Simulation summary

Compound & System & Method & Remark & Result \\
\hline
OCH3-terminated α-cristobalite SiO2(101) (4.9 OCH3/nm²) & surface O atom (bonded to Si, and to Al of the adsorbate; 1.3 Å below the adsorbate-free surface's top heavy atom) beside reacted AlMe2Cl (split into CH3AlCl (on O) and C2H6 (with CH3 from the slab, with no bond to the surface)), at a coverage of 0.61/nm² & r2SCAN+rVV10 & other products may be lower & interatomic distance between bonded O and Si atoms 1.59 Å; length of the O-Al bond to the adsorbed species 1.73 Å \\
4H-SiC & O substituting for C complexed with O substituting for C (O_C–O_C), 4H polytype, -1 charge state, C1 symmetry & HSE06 at r2SCAN's lattice & - & minimum O-Si bond distance at the defect site 1.669 Å; mean O–Si distance over 2 neighbors of the defect O with the longer nearest-Si distance 1.769 Å \\
zinc-blende SiGe & interstitial O atom complexed with an interstitial F atom (O_i–F_i), ordered alloy, charge state +1, Cs symmetry & PBEsol at r2SCAN's lattice & - & d(O–Si) at the defect (64-atom host supercell, 1 k-point) 1.625 Å; d(F–Si) at the defect (64-atom host supercell, 1 k-point) 1.688 Å \\